First-principles data

According to DD-r²SCAN, Au on Zr's site in monoclinic ZrO2 (space group P21/c) (net spin 1 μB at charge +2 and 0 μB at charge +1, in a metastable form at charge +1) (remark: such values missed their lab check) has an effective phonon energy (charge +2, along the +2/+1 configuration coordinate) of 35 meV, a relaxation energy (charge +1, from the geometry of charge +2) of 1.25 eV, a Huang Rhys factor (charge +1, from the geometry of charge +2) of 29, an effective phonon energy (charge +1, along the +2/+1 configuration coordinate) of 38 meV and an emission width at 0 K (electron capture at charge +2) of 0.57 eV. At the DD-r²SCAN level, a Mg dopant on a Ga site adjacent to a Be dopant on a Ga site (Mg_Ga–Be_Ga) in GaN (gallium(III) nitride) (M_tot = 1 μ_B at q = -1, M_tot = 0 μ_B at q = -2) (remark: the pair isn't bound at some charges; such values missed their lab check) shows an effective phonon energy (charge -1, along the -1/-2 configuration coordinate) of 42 meV, a relaxation energy (charge -2, from the geometry of charge -1) of 0.75 eV, a Huang Rhys factor (charge -2, from the geometry of charge -1) of 14, an effective phonon energy (charge -2, along the -1/-2 configuration coordinate) of 49 meV and an emission width at 0 K (electron capture at charge -1) of 0.49 eV.